Computed values

r2SCAN run on Cl diffusion along the Σ5(210)[001] STGB in fcc Rh (remark: this method missed its lab check) finished: activation energy for migration of the Cl–vacancy pair on Rh sites along [001] = 1.30 eV, activation energy for migration of the Cl–vacancy pair on Rh sites along [1-20] = 1.77 eV, E_m of the Cl interstitial/interstitialcy along [001] = 0.38 eV, E_m of the Cl interstitial/interstitialcy along [1-20] = 1.12 eV